Simulation summary

formula  space group  case  theory  remark  lowest principal value of the elastic dipole difference, saddle point minus orientation-averaged ground state (positive = expansive) [eV]  ΔP$_{2}$ (ΔP$_{1}$ ≤ ΔP$_{2}$ ≤ ΔP$_{3}$), principal values of the saddle-point elastic dipole minus the orientation-averaged ground-state dipole, positive = expansive [eV]  highest principal value of the activation elastic dipole tensor (saddle point minus orientation-averaged ground state, positive for expansion) [eV]
4H-SiC  P6$_{3}$mc  diffusion of interstitial platinum, path: the lowest for long-range travel within one plane, charge +2  HSE06  a rival form or path lies close; not checked against measurements  -12.1  3.0  8.0
monoclinic HfO2  P21/c  Mg migration by the interstitial mechanism, path: the lowest for long-range travel within one plane, charge +2  r2SCAN  a rival form or path lies close; not checked against measurements  8.2  15.4  20.4